According to DFT-PBEsol, anti-Ruddlesden–Popper Ca₄As₂O [I4/mmm] has a formation enthalpy of -1.8 eV atom⁻¹.

According to PBE+D3, hexagonal ordered Sn₀.₅Si₀.₅C [P6₃mc] has a formation enthalpy of 0.5 eV atom⁻¹.

According to DFT-PBE, ZrWC2 [Pmm2] has a formation enthalpy of -0.1 eV atom⁻¹.

According to DFT-PBEsol, rhombohedral ordered GaP₀.₅Sb₀.₅ [R-3m] has a formation enthalpy of 0.0 eV atom⁻¹.